Computed values

Calculations on an ordered monolayer of the alkyne C14H26 (R-C≡CH → RCC* + ½ H2, R = dodecyl) on bare W(110) substrate (grafting density 4.72 molecules/nm², 1 per simulation cell) with optB88-vdW on rev-vdW-DF2 geometries (remark: not checked against measurements; noisy by about 0.05 eV) yield a work function of the unfunctionalized surface of 5.07 eV.
With r2SCAN+rVV10 on rev-vdW-DF2 geometries, we obtain for an ordered monolayer of the thiol C11H25NS (R-SH → RS* + ½ H2, R = 11-aminoundecyl) on bare Cu(111) (5.21 molecules per nm², 2 per cell) (remark: not checked against measurements) a work function of the unfunctionalized surface of 4.95 eV.
Calculations on an ordered monolayer of the thiol C11H24OS (R-SH → RS* + ½ H2, R = 11-hydroxyundecyl) on bare Mo(110) (3.58 molecules per nm², 1 per cell) with optB88-vdW on rev-vdW-DF2 geometries (remark: not checked against measurements; noisy by about 0.05 eV) yield a work function of the unfunctionalized surface of 4.85 eV.
With optB88-vdW on rev-vdW-DF2 geometries, we obtain for an ordered monolayer of the carboxylic acid C3H6O2 (R-COOH → RCOO* + ½ H2, R = ethyl) on bare Ru(0001) substrate (grafting density 4.54 molecules/nm², 2 per simulation cell) (remark: not checked against measurements; noisy by about 0.05 eV) a work function of the unfunctionalized surface of 5.32 eV.